We ran optB88-vdW//r²SCAN+rVV10 on the reaction O-H* + HfCp(OMe)3 → O-Hf(C5H5)(OMe)2* + MeOH (HfCp(OMe)3 = (cyclopentadienyl)trimethoxohafnium) at a full inhibitor layer of aniline (bound by aniline + OH* → C6H6N* + H2O; 4.2 per nm²) on a-HfO2 with an OH site density of 6.7 sites/nm² (slab cell with a surface area of 1.19 nm²) (remark: not checked against measurements; a surface atom is drawn up, over an unknown barrier; an unconfirmed saddle; one patch of a glass that a learned potential made) and found that its transition-state energy (relative to the separated reactants) is 1.21 eV, its activation barrier (from the adsorbed state) is 2.06 eV and its shift of the transition-state energy by the inhibitor (inhibited less uninhibited surface, each at its best site) is 3.07 eV.
When H2 adsorbed on TiN(111), with a full layer of O in the places of the next N, and H on one O in three, carrying the product of O-H* + RuCpEt(CO)2 → O-RuEt(CO)2* + CpH (0.93 nm² cell) is calculated with r²SCAN+rVV10 (remark: the precursor's own reaction is doubtful), the change in the cell's dipole moment on adsorption (positive if its positive end points outward) is 0.00 e Å, the change in work function on adsorption is -0.01 eV, the zero-point correction to the adsorption energy is 0.06 eV and the harmonic entropy of adsorption (250 °C, 1 bar) is -78 J/(mol K).
When H2 adsorbed on methylated amorphous SiO2 (a model of SiOCH), with 2.8 Si-CH3 and 1.4 OH per nm², carrying the product of O-H* + Mo(PhEt)2 → O-Mo(PhEt)(PhEt·H)* (slab cell with a surface area of 1.45 nm²) is calculated with transition-state theory on r²SCAN+rVV10 (remark: not checked against measurements; one patch of a glass that a learned potential made; the precursor's own reaction is doubtful; the slab may have a lower form), the log10 of the rate constant of molecular desorption in s⁻¹ (350 °C) is 13.0 and the log10 of the rate constant of molecular desorption in s⁻¹ (450 °C) is 13.0.